* Ca6Pt5Au (Immm, No. 71), neutral missing calcium atom (next to 2 Au, 6 Ca and 6 Pt), 24-atom cell, from the pure elements: BEEF-vdW (remark: doubtful: it includes the strain energy of another functional's geometry) defect formation enthalpy ΔH_f 2.50 eV
* ZrTi2AgN (P4/mmm, No. 123), neutral native nitrogen interstitial, 30-atom cell, from the pure elements: r²SCAN+D3(BJ)-ATM defect formation enthalpy ΔH_f -2.86 eV
* PdSn2 (Fm-3m, No. 225), neutral missing palladium atom, 24-atom cell, Sn-rich: r²SCAN defect formation enthalpy ΔH_f 0.58 eV
* Sc3Ru2In3 (P31m, No. 157), neutral scandium-on-indium antisite, 24-atom cell, from the pure elements: HSE (remark: doubtful: it includes the strain energy of another functional's geometry) defect formation enthalpy ΔH_f -0.16 eV
* SrSi2 (R-3m, No. 166), neutral hydrogen at an interstitial site, 24-atom cell, Si-rich: HSE (remark: doubtful: it includes the strain energy of another functional's geometry) defect formation enthalpy ΔH_f 0.18 eV
* Nb6WPt (I4/mmm, No. 139), neutral niobium-on-platinum antisite, 32-atom cell, from the pure elements: WC (remark: doubtful: it includes the strain energy of another functional's geometry) defect formation enthalpy ΔH_f 0.64 eV
* Sc2TiPt9 (P4/mmm, No. 123), neutral missing scandium atom, 24-atom cell, from the pure elements: HSE (remark: doubtful: it includes the strain energy of another functional's geometry) defect formation enthalpy ΔH_f 6.06 eV
* ordered Cd0.2Zn0.8S (Cm, No. 8), neutral hydrogen at an interstitial site, 30-atom cell, from the pure elements: r²SCAN+rVV10 defect formation enthalpy ΔH_f 2.49 eV
* ordered Sn0.125Ge0.3125Si0.5625 (P1, No. 1), neutral missing tin atom (next to 1 Ge and 3 Si), 32-atom cell, from the pure elements: HSE (remark: doubtful: it includes the strain energy of another functional's geometry) defect formation enthalpy ΔH_f 2.21 eV
* MgInAl (I4mm, No. 107), neutral magnesium-on-aluminum antisite, 27-atom cell, from the pure elements: HSE (remark: doubtful: it includes the strain energy of another functional's geometry) defect formation enthalpy ΔH_f -0.26 eV
* In2Al2AsSb3 (P1), neutral As interstitial, 32-atom cell, from the pure elements: vdW-DF2 (remark: doubtful: it includes the strain energy of another functional's geometry) defect formation enthalpy ΔH_f 2.75 eV
* ordered GaTe0.5S0.5, neutral missing sulfur atom in a sheet, 32-atom cell, from the pure elements: HSE (remark: doubtful: it includes the strain energy of another functional's geometry) defect formation enthalpy ΔH_f 2.98 eV
* CuAsO4 (C2/c, No. 15), neutral missing oxygen atom (site 1 of 2), 36-atom cell, from the pure elements: r²SCAN defect formation enthalpy ΔH_f 2.06 eV
* CrCoB (Fmmm, No. 69), neutral cobalt-on-chromium antisite, 36-atom cell, from the pure elements: MACE-MPA-0 (machine-learned potential) defect formation enthalpy ΔH_f -0.16 eV
* MgAl2Se4 (I-4, No. 82), neutral missing aluminum atom (site 1 of 2), 35-atom cell, from the pure elements: HSE (remark: doubtful: it includes the strain energy of another functional's geometry) defect formation enthalpy ΔH_f 5.70 eV
* In2SiS3 (P-1, No. 2), neutral sulfur-on-indium antisite (1-fold site), 36-atom cell, from the pure elements: SevenNet-l3i5 (machine-learned potential) (remark: doubtful: it includes the strain energy of another functional's geometry) defect formation enthalpy ΔH_f 0.97 eV
* MgScAu2 (P63/mmc, No. 194), neutral missing gold atom, 32-atom cell, from the pure elements: r²SCAN+SOC (remark: doubtful: it includes the strain energy of another functional's geometry) defect formation enthalpy ΔH_f 1.81 eV
* Mg2IrSi2 (P4/mbm, No. 127), neutral native silicon interstitial, 40-atom cell, from the pure elements: MACE-MPA-0 (machine-learned potential) defect formation enthalpy ΔH_f 0.25 eV
* CdAl2S3Se (P1, No. 1), neutral missing cadmium atom, 35-atom cell, from the pure elements: GGA-PBEsol defect formation enthalpy ΔH_f 3.67 eV
* MoCu2Al6 (P-3m1), neutral Mo-on-Al antisite (4-fold site), 36-atom cell, from the pure elements: MACE-MPA-0 (machine-learned potential) defect formation enthalpy ΔH_f 1.00 eV
* La2FeIr4Ge3 (P-4m2, No. 115), neutral germanium-on-iridium antisite (site 2 of 3), 30-atom cell, from the pure elements: PET-OMat-S (machine-learned potential) (remark: not the ground state) defect formation enthalpy ΔH_f 1.45 eV
* HfSbTe (C2/m, No. 12), neutral missing tellurium atom, 30-atom cell, from the pure elements: GGA-PBEsol defect formation enthalpy ΔH_f 3.17 eV
* LaHg2Tl (Fm-3m), neutral La-on-Hg antisite, 32-atom cell, from the pure elements: DFT-LDA (remark: doubtful: it includes the strain energy of another functional's geometry) defect formation enthalpy ΔH_f 0.62 eV
* ScIr2In (Fm-3m, No. 225), neutral scandium-on-indium antisite, 32-atom cell, from the pure elements: GGA-PBEsol defect formation enthalpy ΔH_f -1.57 eV
* ordered W0.5Mo0.5 (P4/nmm, No. 129), neutral hydrogen at an interstitial site, 32-atom cell, W-rich: N12 (remark: doubtful: it includes the strain energy of another functional's geometry) defect formation enthalpy ΔH_f 0.64 eV
* YSc4AlN6 (Pm), neutral Y-on-Sc antisite (site 1 of 4), 24-atom cell, from the pure elements: PET-OMat-S (machine-learned potential) defect formation enthalpy ΔH_f 1.12 eV
* LaPtSbO6 (P312, No. 149), neutral native antimony interstitial, 54-atom cell, from the pure elements: MACE-MPA-0 (machine-learned potential) defect formation enthalpy ΔH_f 1.76 eV
* ordered AlP0.5As0.5 (R3m, No. 160), neutral missing arsenic atom (site 1 of 4), 48-atom cell, from the pure elements: MACE-MPA-0 (machine-learned potential) defect formation enthalpy ΔH_f 3.18 eV
* ordered PbHf0.5Ti0.5O3 (Cm, No. 8), neutral missing oxygen atom (site 2 of 4), 30-atom cell, from the pure elements: WC (remark: doubtful: it includes the strain energy of another functional's geometry) defect formation enthalpy ΔH_f 5.32 eV
* IrIn2O6 (Pnnm, No. 58), neutral missing oxygen atom (next to 1 Ir), 36-atom cell, from the pure elements: SOGGA (remark: doubtful: it includes the strain energy of another functional's geometry) defect formation enthalpy ΔH_f 1.97 eV
* CrCo5As (P4/mmm), neutral As-on-Co antisite (12-fold site), 28-atom cell, from the pure elements: r²SCAN (remark: doubtful: the cells may be in different spin or electronic states, so their differences needn't come from the stated change) defect formation enthalpy ΔH_f 1.00 eV
* ZrCo3Si2 (P6/mmm, No. 191), neutral missing cobalt atom, 36-atom cell, from the pure elements: r²SCAN+rVV10 defect formation enthalpy ΔH_f 2.02 eV